Simulation summary

Br4Cu2KLi (space group I222, no. 23) by LDA => CBM effective mass 0.48 m₀
C7Ge6Hf (space group Imm2, no. 44) by PBEsol => CBM effective mass 0.38 m₀